Ba5AgAu4 (space group P4/mmm)
functional: r²SCAN
reflection dip wavelength λ_dip: 390 nm
minimum reflectance of the dip: 17 %

Rh2PtIn3 (space group P-3m1)
functional: r²SCAN
reflection dip wavelength λ_dip: 490 nm
minimum reflectance of the dip: 36 %

ScAu2Zn4 (space group P42/mnm)
functional: r²SCAN
reflection dip wavelength λ_dip: 490 nm
minimum reflectance of the dip: 57 %

Mg4Al3 (space group P6/mmm)
functional: r²SCAN
reflection dip wavelength λ_dip: 470 nm
minimum reflectance of the dip: 82 %

Sc5Ni2Te (space group I4/mcm)
functional: r²SCAN
reflection dip wavelength λ_dip: 510 nm
minimum reflectance of the dip: 42 %

Y3Pd12Sb (space group P4/mmm)
functional: r²SCAN
reflection dip wavelength λ_dip: 620 nm
minimum reflectance of the dip: 47 %

Ti3Co2Ag (space group P4/mmm)
functional: r²SCAN
reflection dip wavelength λ_dip: 540 nm
minimum reflectance of the dip: 43 %

Mn2Rh (space group Cmcm)
functional: r²SCAN
reflection dip wavelength λ_dip: 510 nm
minimum reflectance of the dip: 55 %

FeCo2Ni (space group P4/mmm)
functional: r²SCAN
reflection dip wavelength λ_dip: 440 nm
minimum reflectance of the dip: 56 %

YPdAgIn (space group F-43m)
functional: r²SCAN
reflection dip wavelength λ_dip: 470 nm
minimum reflectance of the dip: 26 %

La2MgPd4Ga3 (space group P-4m2)
functional: r²SCAN
reflection dip wavelength λ_dip: 390 nm
minimum reflectance of the dip: 37 %

TiMoB (space group Cmcm)
functional: r²SCAN
reflection dip wavelength λ_dip: 390 nm
minimum reflectance of the dip: 49 %